compound	symmetry	case	theory	remark	result
trigonal ordered AlAs₀.₅Sb₀.₅	P3m1, No. 156	uniaxially strained by +2% along [1-100]	PET-OMAD-S+D3(BJ) (machine-learned potential)	-	energy relative to the unstrained cell 2.534 meV/atom; uniaxial stress, positive in tension 1.617 GPa
rhombohedral LiBiPb₂O₆ (lithium bismuth lead oxide)	R3, No. 146	-0.5% (0001) biaxial strain	PET-MAD-S 1.6 (machine-learned potential)	-	energy relative to the unstrained cell 0.419 meV/atom; mean in-plane stress, positive in tension -0.954 GPa
rhombohedral TaV₂MoO₆ (tantalum vanadium molybdenum oxide)	R3, No. 146	uniaxially strained by -1% along [0001]	CHGNet 0.3.0 (machine-learned potential)	doubtful: it relaxed to a cell whose proportions differ from the given one's by over 8%	energy relative to the unstrained cell 0.250 meV/atom; uniaxial stress, positive in tension -0.648 GPa
tetragonal RuPd₂NiGe₂ (ruthenium palladium nickel germanide)	P-4m2, No. 115	(001) in-plane biaxial strain of +1%, no out-of-plane cell relaxation	PET-MAD-S 1.6 (machine-learned potential)	-	energy relative to the unstrained cell 3.081 meV/atom; mean in-plane stress, positive in tension 3.348 GPa
orthorhombic ordered In₀.₈Ga₀.₂Sb	Imm2, No. 44	under +1.2% shear between [010] and [100]	PET-MAD-S 1.6 (machine-learned potential)	-	energy relative to the unstrained cell 0.200 meV/atom; shear stress 0.164 GPa
graphite (carbon)	P6₃/mmc, No. 194	(0001) in-plane biaxial strain of +2%, no out-of-plane cell relaxation	DFT-LDA	-	energy relative to the unstrained cell 26.67 meV/atom; mean in-plane stress, positive in tension 23.57 GPa
CsCl-type nickel monoaluminide	-	uniaxial [001] strain of +3.6%, laterally clamped	MACE-MPA-0 (machine-learned potential)	-	energy relative to the unstrained cell 9.192 meV/atom; uniaxial stress, positive in tension 6.434 GPa
10H-zinc sulfide	P6₃mc, No. 186	uniaxially strained by -3% along [1-100]	Stillinger-Weber (force field)	-	energy relative to the unstrained cell 4.040 meV/atom; uniaxial stress, positive in tension -2.336 GPa
trigonal Na₆S₅O	P3, No. 143	uniaxially strained by -1% along [1-100]	MACE-MPA-0 (machine-learned potential)	-	energy relative to the unstrained cell 0.253 meV/atom; uniaxial stress, positive in tension -0.353 GPa
BiSbS₃	-	2D sheet, uniaxial strain of -0.75% in the sheet plane, transverse to the shortest primitive vector	PET-OMat-S (machine-learned potential)	-	energy relative to the unstrained cell 0.272 meV/atom; uniaxial stress, positive in tension -0.433 N/m
rhombohedral MgInAlO₄ (magnesium indium aluminum oxide)	R3m, No. 160	uniaxially strained by +2% along [1-100]	DFT (PBEsol)	-	energy relative to the unstrained cell 2.375 meV/atom; uniaxial stress, positive in tension 3.411 GPa
O3-potassium chromium disulfide	-	-2.4% (0001) biaxial strain	SevenNet-0 (machine-learned potential)	-	energy relative to the unstrained cell 8.341 meV/atom; mean in-plane stress, positive in tension -2.753 GPa
tetragonal InGa₂As₃ (indium gallium arsenide)	I-4m2, No. 119	-1.6% (001) biaxial strain	GFN1-xTB (tight binding)	-	energy relative to the unstrained cell 3.020 meV/atom; mean in-plane stress, positive in tension -1.265 GPa
Li4Mg	C2/m	+3% biaxial strain in the (001) plane	MACE-MPA-0 (machine-learned potential)	-	energy relative to the unstrained cell 5.163 meV/atom; mean in-plane stress, positive in tension 1.289 GPa
TaRu3	Pm-3m	+1.5% uniaxial strain along [110]	DFT (PBEsol)	doubtful: the k-mesh, or the interpolation on it, may be too coarse	energy relative to the unstrained cell 3.533 meV/atom; uniaxial stress, positive in tension 5.440 GPa
GeSb₂Se₄	-	2D sheet, uniaxial strain of +2% in the sheet plane, transverse to the shortest primitive vector	DFT-LDA	-	energy relative to the unstrained cell 2.313 meV/atom; uniaxial stress, positive in tension 1.836 N/m
monoclinic ordered NiSn₀.₇₅Si₀.₂₅	Pm, No. 6	-1.5% (010) biaxial strain	MACE-MPA-0 (machine-learned potential)	-	energy relative to the unstrained cell 1.292 meV/atom; mean in-plane stress, positive in tension -0.929 GPa
tetragonal GaMn₃	-	uniaxially strained by +1% along [100]	PET-OMat-S (machine-learned potential)	-	energy relative to the unstrained cell 0.093 meV/atom; uniaxial stress, positive in tension 0.093 GPa
Zn5Se4Te	I-4m2	-1% biaxial strain in the (100) plane	DFT (PBE)	-	energy relative to the unstrained cell 1.770 meV/atom; mean in-plane stress, positive in tension -1.059 GPa
rhombohedral ordered Ge₂.₅Si₀.₅N₄	R-3m, No. 166	uniaxially strained by -2.4% along [1-100]	DFT-LDA	-	energy relative to the unstrained cell 8.508 meV/atom; uniaxial stress, positive in tension -12.24 GPa
orthorhombic FeSbAs	Pmn2₁, No. 31	-1% (001) biaxial strain	DFT (PBE)	-	energy relative to the unstrained cell 3.348 meV/atom; mean in-plane stress, positive in tension -3.021 GPa
orthorhombic ordered W₀.₅Mo₀.₅Se₂	Pmmn, No. 59	uniaxially strained by -0.5% along [010]	PBE+D3(BJ)	-	energy relative to the unstrained cell 0.105 meV/atom; uniaxial stress, positive in tension -0.339 GPa
TiSnS₄ (titanium tin sulfide)	-	2D sheet, strained +2.4% along both in-plane axes	WC	-	energy relative to the unstrained cell 9.332 meV/atom; mean in-plane stress, positive in tension 1.832 N/m
cubic ordered BaZr₀.₅Ti₀.₅O₃	Fm-3m, No. 225	+0.5% (001) biaxial strain	PET-OMat-S (machine-learned potential)	-	energy relative to the unstrained cell 0.656 meV/atom; mean in-plane stress, positive in tension 1.493 GPa